Calculated properties

YNb2B6 (P6/mmm) was studied in r²SCAN, where its mean interband ε″ (800–2500 nm) equals 26.

tetragonal Al5Pd2Hf (I4/mmm, tetragonal) was studied in r²SCAN, where its mean interband ε″ (800–2500 nm) equals 27.